C1 F6 Rb2 (space group P-42_1m); r2SCAN+rVV10; hole self-trapping energy: 0.96 eV; depth of the hole polaron level: 2.23 eV
0.5 µm of AlGaIn2As3P, doped to 1e15 cm⁻³; DFT (PBEsol); formation energy relative to the binaries: 41.3 meV/atom